Simulation summary

Zn2SiO4 with an amorphous structure, reaction Zn-O + HCl → Zn-Cl + H-O of one molecule with one Zn-O bond, at one 1.92 Å bond picked for a low transition state and for a low product, with the attacked Zn bonded to 4 O, and the leaving O to 1 Si and 2 Zn at angles of 94° and 153° to the bond, in the product / r2SCAN+rVV10 (remark: a learned potential made the glass; other bonds change too; the molecule splits at another bond first; the attacked bond doesn't fully break) / net Bader charge of the zinc atom under attack 1.35 e / Bader charge on the leaving O atom -1.48 e / Bader charge on the Cl atom of the molecule -0.62 e / transferred-H Bader charge 0.67 e
InGaZnO4 with an amorphous structure, reaction Zn-O + NH3 → Zn-NH2 + H-O of one molecule with one Zn-O bond, at one 1.97 Å bond picked as typical, with the attacked Zn bonded to 5 O, and the leaving O to 1 Zn and 3 In at angles of 92°, 115° and 139° to the bond, before the molecule comes / r2SCAN+rVV10 (remark: a learned potential made the glass) / net Bader charge of the zinc atom under attack 1.34 e / Bader charge on the leaving O atom -1.27 e